1. a-SiO2 (4.1 OH/nm²), MoCl5 adsorbed on a full inhibitor layer of trimethoxy(propyl)silane (bound by Si(nPr)(OMe)3 + H* → SiC5H13O2* + CH4O; 2.8 per nm²), 1.45 nm² of surface per supercell: optB88-vdW//r2SCAN+rVV10 (remark: not checked against measurements; one patch of a glass that a learned potential made; the slab has a lower form) molecular adsorption energy (negative if bound) -0.68 eV